First-principles data

According to r2SCAN+rVV10, the reaction [C11H19O2]* + RuO4 → [C11H19O2]O2RuO2* at a full inhibitor layer of 2,2,6,6-tetramethyl-3,5-heptanedione (enol) (bound by Hthd + OH* → C11H19O2* + H2O; 1.4 per nm²), less one molecule per cell, on amorphous SiO₂ with 4.1 OH/nm² (1.45 nm² surface unit cell) (remark: an unconfirmed saddle; one patch of a glass that a learned potential made; the slab has a lower form) has a shorter reacting C-O distance at the transition state of 2.01 Å and a longer reacting C-O distance at the transition state of 2.05 Å.